Calculations on the Fe$_\text{Ga}$-S$_\text{N}$ associate in wurtzite gallium(III) nitride (P6$_3$mc, no. 186) (charge 0, spin 2, about Cs symmetry, nucleus: Ga with 4 N at 1.92 to 1.97 Å, 2.88 Å from the atom with the most spin, mean of 2 alike) with DD-PBE0 on HSE06 geometries yield a ⁶⁹Ga quadrupole coupling constant of 5.02 MHz and a Voronoi spin population of the atom of 0.005 electrons.